Calculated properties

## NdIrSi<sub>3</sub> (space group I4mm)
MACE-MPA-0 (machine-learned potential) results
E<sub>form</sub>: -0.82 eV per atom

## K<sub>6</sub>InTe<sub>4</sub>Cl (space group P6<sub>3</sub>mc)
LDA results
remark: doubtful: it includes the strain energy of another functional's geometry
E<sub>form</sub>: -1.14 eV per atom